Simulation summary

| Compound | Space group | System | Functional | Result |
|---|---|---|---|---|
| ordered GaAs$_{0.25}$Sb$_{0.75}$ | R3m, No. 160 | biaxially strained by +3% in the (0001) plane | DFT-PBEsol | strain energy per atom 16.65 meV/atom; mean in-plane normal stress in the tension-positive convention 3.229 GPa |
| S$_4$SnTi | - | nanosheet, keeping the HfSnS$_4$ lattice | DFT-PBEsol | E$_{vac}$ − E$_{VBM}$ 6.54 eV |